ωB97M-V/SMD//B3LYP-D4 gives cleavage of the Si–O bond in Si(CH$_3$)$_2$(OH)-OSiH$_3$, a molecular model of low-k organosilicate glass, by aqueous HF + H$_3$O⁺ (extra explicit H2O: 3, etchant: 1 mol/L, preassociated, pathway: direct, no adduct) (remark: this method missed its lab check) an electronic energy of the transition state with respect to the isolated reactants, Si-F bond forming while Si-O breaks with transfer of 2 H of 29.5 kJ mol⁻¹.